Calculated properties

formula  symmetry  case  experiment  method  result
Th₃SiN  #62  -  -  DFT-r2SCAN  density ρ 10.39 g/cm3; energy relative to competing phases 98 meV per atom; E_coh 6.39 eV/atom; density of states at the Fermi level 0.87 per eV per atom
KSn₂P₂  #194  -  -  DFT-r2SCAN  net magnetic moment μ 0.00 μ_B/atom
CaY₂Co₂Ni₇  #166  -  -  DFT-r2SCAN  E_form -0.21 eV/atom
AgBaCuO₄  #12  -  -  DFT-r2SCAN  bulk elastic modulus 62 GPa
Cs₄TiTe₄  #114  -  -  DFT-PBE  density ρ 3.85 g/cm3; E_coh 2.98 eV/atom
Ti2NCl2  P-3m1  -  -  r²SCAN+rVV10  net magnetic moment μ 0.00 μ_B/atom
HP-Bi2O3  P31c  -  Bi2O3 (β, tetragonal, P-421c): band gap 2.58 eV  DFT-HSE06  theoretical smallest direct band-gap energy E_g,dir 2.60 eV
Li₂Fe₃RuO₈  #12  -  -  r²SCAN+U  density ρ 4.74 g/cm3; energy relative to competing phases 37 meV per atom
Na₄Tl₉Bi₃  #221  -  -  DFT-r2SCAN  E_form -0.15 eV/atom
AuGaP₂S₆  #146  -  -  DFT-r2SCAN  theoretical E_gap 1.50 eV
Ni₂F₇  #74  -  -  r²SCAN+U  density ρ 3.82 g/cm3; energy relative to competing phases 63 meV per atom; density of states at the Fermi level 0.55 per eV per atom
HfSiCl  #129  -  -  r²SCAN+rVV10  average volume per atom 18.6 A^3/atom
ThOF₂ (thorium oxide difluoride)  #12  -  -  DFT-r2SCAN  net magnetic moment μ 0.00 μ_B/atom
LaIrGa  #189  no spin  -  DFT-r2SCAN  E_form -0.82 eV/atom
MgNiO(SO4)  C2/c  -  -  r²SCAN+U  E_form -1.87 eV/atom
CsTa(PO₄)₂  #148  -  -  DFT-r2SCAN  average volume per atom 16.6 A^3/atom